* ordered Ga0.5Al0.5Sb (space group P-4m2, No. 115), gallium-site barium (Ba_Ga), ordered alloy: DD-RSH-CAM dNN(Ba–Sb) at q = 0 3.20 Å, Ba displacement from the ideal lattice site, charge state 0 1.17 Å, dNN(Ba–Sb) at q = -1 3.18 Å, Ba displacement from the ideal lattice site, charge state -1 1.30 Å